Calculated properties

We ran HSE06 on ordered Sr<sub>0.5</sub>Ca<sub>0.5</sub>InAlTe<sub>2.5</sub>Se<sub>1.5</sub> (P1, No. 1) and found that its energy of mixing ΔE<sub>mix</sub> (reference states: SrCaIn<sub>2</sub>Al<sub>2</sub>Te<sub>8</sub> and SrCaIn<sub>2</sub>Al<sub>2</sub>Se<sub>8</sub>, both in space group P422) is 16.20 meV atom⁻¹.